Compound	Space group	Functional	Result
As2 Ba1 Ca2 O8	R-3, rhombohedral	r2SCAN meta-GGA	⟨V_Bader⟩(Ba) 22.3 Å³; ⟨V_Bader⟩(Ca) 12.0 Å³; ⟨V_Bader⟩(As) 7.5 Å³; ⟨V_Bader⟩(O) 14.3 Å³
Cl5 Co1 La4	C2/m, monoclinic	r²SCAN+rVV10	effective mass of electrons along the crystallographic b axis 0.87 mₑ; electron effective mass me* at 11° from c 0.97 mₑ; CB effective mass me* at 11° from the a* direction 2.6 mₑ
Ag1 Ga1 O4 Pt1	Imma, orthorhombic	r2SCAN meta-GGA	energy separation between the two highest valence bands 0.17 eV
B4 Hf1 Sc1	P6/mmm, hexagonal	r2SCAN meta-GGA	absorptive part of the interband relative permittivity at 0.5 eV 14; absorptive part of the interband relative permittivity at 0.75 eV 20; absorptive part of the interband relative permittivity at 1 eV 5.7; absorptive part of the interband relative permittivity at 1.25 eV 2.9; absorptive part of the interband relative permittivity at 1.5 eV 3.5; absorptive part of the interband relative permittivity at 2 eV 9.4
Nb1 Sn1 V4	F-43m, cubic	r2SCAN meta-GGA	optical dielectric constant (real part, 633 nm) -3.8; imaginary part of the relative permittivity at 633 nm 25
C1 P2 Ru2 Sr2	C2/m, monoclinic	r2SCAN meta-GGA	11 component of the elastic stiffness tensor in Voigt notation 208 GPa; 12 component of the elastic stiffness tensor in Voigt notation 55.3 GPa; 13 component of the elastic stiffness tensor in Voigt notation 46.7 GPa; 22 component of the elastic stiffness tensor in Voigt notation 164 GPa; 23 component of the elastic stiffness tensor in Voigt notation 61.5 GPa; 33 component of the elastic stiffness tensor in Voigt notation 125 GPa
Au2 O16 S4 Zn1	Fdd2, orthorhombic	r²SCAN+SOC	hole-band spin splitting 0.00 meV; conduction-band spin splitting 2 meV
AgScCr2O8·2H2O	P-1	r2SCAN meta-GGA	hole effective mass at 11° from [01−1] 7.5 mₑ; hole effective mass at 19° from the normal to the ac plane 15 mₑ; hole effective mass at 18° from [1−1−1] 20 mₑ